At the level of a mean-field microkinetic model on optB88-vdW//rev-vdW-DF2 (worse than guessing on published processes), thermal atomic layer deposition of Ni on Ni(111) from Ni(CH2CHCH2)2 and N2O, with Ni(CH2CHCH2)2 dosed first (doses: 10 Pa for 2 s then 100 Pa for 10 s, with 5 s purges) (remark: this model missed its lab check; the model has no sink for the precursor's carbon, so any that stays limits growth; no growth of Ni, with solid C favoured; that may be false, as this functional puts deposition too far uphill) shows a net growth per cycle of nickel at a deposition temperature of 100 °C of 0.032 atoms/nm².

At the level of a mean-field microkinetic model on r²SCAN+rVV10//rev-vdW-DF2 (worse than guessing on published processes), thermal ALD of NiSi2 on Si-terminated NiSi2(111) from Ni(dmap)2, then SiH3CH3 (doses: 10 Pa for 2 s then 100 Pa for 10 s, with 5 s purges, dmap: 1-dimethylamino-2-propoxide) (remark: this model missed its lab check; growth from the precursor alone may be false; the model has no sink for the precursor's carbon, so any that stays limits growth; saturation is unsure, as dense layers rebuild the surface; no growth of NiSi2, with solid SiO2 favoured; that may be false, as this functional puts deposition too far uphill) shows a net growth per cycle of nickel at a deposition temperature of 200 °C of 0.00 atoms/nm² and a net growth per cycle of silicon at a deposition temperature of 200 °C of 0.013 atoms/nm².